bixbyite In2O3 (Ia-3), N incorporated on the O sublattice, charge 0, spin 1/2, about C1 symmetry, nucleus: In with 5 O at 2.14 to 2.27 Å and 1 N at 2.18 Å, 2.18 Å from the atom with the most spin by DD-PBE0 on HSE06 geometries (remark: the isotropic part lacks core polarization) -> isotropic hyperfine coupling constant a_iso for ¹¹⁵In -158 MHz, b(¹¹⁵In) (A∥ = a + 2b) -3.40 MHz